First-principles data

crystal	case	theory	remark	isotropic ⁶⁹Ga hyperfine coupling a [MHz]	axial ⁶⁹Ga hyperfine coupling b (A∥ = a + 2b) [MHz]
α-gallium nitride	substitutional Au on the Ga site (Au<sub>Ga</sub>), charge -1, spin 1/2, about C3v symmetry, nucleus: Ga with 4 N at 1.95 to 1.96 Å, 5.15 Å from the atom with the most spin	DD-PBE0 on HSE06 geometries	the isotropic part lacks core polarization	21.5	1.73